Simulation summary

1. PtRh3Mo4 (Fmm2): DFT-PBEsol room-temperature resistivity 10.8 uOhm cm
2. FeIrSrB2 (I-4m2): DFT-HSE06 (remark: doubtful) V/N 15.8 Å³/atom